Simulation summary

Formula & Space group & System & Method & Remark & Result \\
\hline
AlN & - & Ag_Al defect, charge +1, spin 3/2, about C3v symmetry, nucleus: N with 3 Al at 1.89 Å and 1 Ag at 2.13 Å, 2.13 Å from the atom with the most spin & DD-PBE0 on HSE06 geometries & - & ¹⁴N isotropic hyperfine coupling constant 5.76 MHz; nitrogen-14 anisotropic hyperfine parameter (A∥ − a)/2 6.74 MHz; ¹⁴N nuclear quadrupole coupling constant 3.88 MHz; Voronoi spin population of the atom 0.458 electrons \\
h-BN & P63/mmc & Mg on B's site next to interstitial H, at the measured lattice, charge -1, spin 1/2, about Cs symmetry, nucleus: N with 3 B at 1.45 to 1.51 Å and 1 Mg at 2.25 Å, 1.51 Å from the atom with the most spin & DD-PBE0 on HSE06 geometries & this charge is never the stable one & ¹⁴N isotropic hyperfine coupling constant 19.5 MHz; nitrogen-14 anisotropic hyperfine parameter (A∥ − a)/2 2.07 MHz; Voronoi spin population of the atom 0.047 electrons \\
GaN & - & Mo_Ga defect, charge +1, spin 1, about C3v symmetry, nucleus: N with 3 Ga at 1.98 Å and 1 Mo at 2.02 Å, 2.02 Å from the atom with the most spin & r2SCAN on HSE06 geometries & in a test radical the isotropic part was over 25% off the all-electron value & ¹⁴N isotropic hyperfine coupling constant 0.02 MHz; nitrogen-14 anisotropic hyperfine parameter (A∥ − a)/2 -0.95 MHz \\